Within LAK on r2SCAN geometries, a Zn atom (bonded to 3 O; 2.26 Å from the defect) at interstitial H (charge -1; as H on metal; nearest metals In at 1.9 Å, Zn at 2.1 Å, Ga at 2.1 Å, Zn at 2.3 Å and In at 3.1 Å) in InGaZnO4 with an amorphous structure (remark: such values missed their lab check; a learned potential made the glass; usually not the lowest form at this charge) is found to have a quadrupole coupling C_Q of ⁶⁷Zn of 51.8 MHz.

Within rev-vdW-DF2//r2SCAN+rVV10, Al2Cl6 bound to hydroxylated α-Al2O3(0001), areal density of bridging OH 15.3/nm² (coverage 0.73 per nm², intact) (remark: not checked against measurements; partly dissociated, with a bond stretched by over 18%) is found to have an adsorption energy (negative if bound) of -3.00 eV.

Within PBE0-D3(BJ)//ωB97X-D3(BJ), gaseous SiH2(py) (name: dihydrido(pyridine)silicon) (remark: not checked against measurements) is found to have a vertical ionization energy of 6.88 eV, an adiabatic ionization energy of 6.32 eV, a vertical electron affinity of 0.44 eV, an adiabatic electron affinity of 0.82 eV and an anion vertical detachment energy of 1.09 eV.

Bis(ethylcyclopentadienyl)ruthenium adsorbed on a full inhibitor layer of benzenethiol (bound by PhSH → C6H5S* + ½ H2; 5.4 per nm²) on Cu (111), bare (1.48 nm² cell) was studied in transition-state theory on optB88-vdW//r2SCAN+rVV10 (remark: not checked against measurements; with estimated vibrations), where its log10 of the rate constant of molecular desorption in s⁻¹ (150 °C) equals 9.8, its log10 of the rate constant of molecular desorption in s⁻¹ (250 °C) equals 11.4 and its log10 of the rate constant of molecular desorption in s⁻¹ (350 °C) equals 12.5.

Within RPBE//rev-vdW-DF2, the CCHCHCHCHCH ring adsorbed on N/Ti-terminated TiN(100) (remark: the same calculation in rev-vdW-DF2 missed its lab check) is found to have a formation energy (against CH4(g) and H2(g)) of 7.82 eV.

Within r2SCAN on HSE06 geometries, substitutional Al on the Si site in sinoite (disilicon dinitride oxide) (charge +1, spin 1, about C1 symmetry, nucleus: N with 2 Si at 1.69 to 1.71 Å and 1 Al at 1.79 Å, 2.9 Å from the atom with the most spin) is found to have a quadrupole coupling eQVzz/h of ¹⁴N of -1.00 MHz and a net spin on the atom (in its Voronoi cell) of 0.095 electrons.

Within PBE0-D3(BJ)//ωB97X-D3(BJ), gaseous GeMe2Et (name: ethyldimethylgermanium) (remark: not checked against measurements) is found to have a vertical ionization energy of 7.17 eV, an adiabatic ionization energy of 6.18 eV, a vertical electron affinity of 0.47 eV, an adiabatic electron affinity of 1.13 eV and an anion vertical detachment energy of 1.65 eV.

Within HSE06 on r2SCAN geometries, an In atom (bonded to 5 O; 3.67 Å from the defect) at an O vacancy (charge 0; the missing O was bonded to 2 In and 2 Ga; nearest metals Ga at 1.8 Å, In at 1.8 Å, Ga at 2.2 Å, In at 2.8 Å and Ga at 3.5 Å) in amorphous In-Ga oxide (In:Ga = 1:2) (remark: such values missed their lab check, which had only other elements; a learned potential made the glass; includes a lasting rearrangement of the glass) is found to have a quadrupole coupling C_Q of ¹¹⁵In of 368 MHz.

Within HSE06 hybrid DFT, intermetallic Ba5Sn3 (I4/mcm) (r2SCAN structure) (remark: its Fermi surface is small, so slight doping could change this greatly) is found to have a product ρλ of resistivity and mean free path (constant mean free path, along a) of 247 ×10⁻¹⁶ Ω m², a product ρλ of resistivity and mean free path (constant mean free path, along c) of 578 ×10⁻¹⁶ Ω m² and a product ρλ of resistivity and mean free path (constant mean free path, from the conductivity's mean over directions) of 305 ×10⁻¹⁶ Ω m².

A Ga atom (bonded to 4 O; 2.38 Å from the defect) at interstitial H (charge +1; as a hydroxyl; nearest metals Ga at 2.4 Å, Ga at 2.4 Å, Zn at 2.4 Å, Ga at 2.7 Å and Zn at 2.8 Å) in amorphous phase of In-Ga-Zn-O with 1:2:1 cation stoichiometry was studied in LAK on r2SCAN geometries (remark: such values missed their lab check; a learned potential made the glass), where its quadrupole coupling C_Q of ⁷¹Ga equals 19.9 MHz.

Within DD-RSH-CAM, S on O's site in tetragonal PbTiO3 (P4mm) (on the 1b site with 1 Ti neighbours at a mean 1.76 Å) (remark: a further charge may be stable) is found to have a highest stable charge of 6 e and a lowest stable charge of 0.00 e.

the bcc Nb/fcc Cu heterointerface with Nb(110) ∥ Cu(111) as the contact planes (listed from the bottom up, matched at 10:14 surface cells, strained by up to 1.6%, each crystal's close-packed rows turned from the last one's by 9°) was studied in r2SCAN meta-GGA (remark: an idealized interface), where its net Bader charge per area of the lower Nb equals 3.8 e/nm² and its net Bader charge per area of the upper Cu equals -3.8 e/nm².

Ni in an interstitial position in wurtzite gallium nitride (P63mc) (net spin 1 μB at charge +1 and 0 μB at charge 0) was studied in HISS (remark: such values missed their lab check), where its vertical emission energy if radiative (electron capture at charge +1) equals 0.28 eV, its vertical photoionization energy (electron release from charge 0) equals 2.13 eV, its vertical emission energy if radiative (hole capture at charge 0) equals 1.92 eV and its vertical photoionization energy (hole release from charge +1) equals 3.78 eV.

Within rev-vdW-DF2//r2SCAN+rVV10, the reaction Zn* + F* + SiCl4(g) → ZnCl* + SiFCl3(g) at a top Zn atom (originally bonded to 5 F) on (110) facet of ZnF2 (1.65 nm² cell) (remark: not checked against measurements) is found to have a reaction energy of the ligand's uptake of -0.77 eV.

the reaction Rh(acac)(cod)* → Rh(cyclo[CH2CH2CHCHCH2CHCHCH])(acac)* + H* on Rh(111) precovered with 2.5 CH3 per nm² (1.57 nm² cell, acac: acetylacetonate, cod: 1,5-cyclooctadiene) was studied in harmonic transition-state theory on rev-vdW-DF2 (remark: this method missed its lab check on clean surfaces' barriers; the search may have missed a lower arrangement of the layer; any barrier to entering the layer is left out; may be too fast, as any rise to the separated fragments isn't counted), where its log10 of the reaction probability per collision from the gas (300 °C, if the layer doesn't block it) equals 0.0.

Within r2SCAN+rVV10, a free-standing Hf0.5Zr0.5O2 slab (parent phase: polar orthorhombic Pca21, orientation: (010), cation layers: 6) (polar axis c, Hf and Zr in alternate planes, with 1 × (O replaced by 2 Cl) on each face per 27 Å² cell) (remark: not checked against measurements; the k-mesh can miss a band edge) is found to have an electron affinity (from the bulk band edge, mean of both faces) of 4.31 eV.